Computed values

Crystal, Symmetry, System, Theory, Workfunction [eV]
NbMo3S4Se4, Cm, "2D sheet, 1L", rVV10, 5.68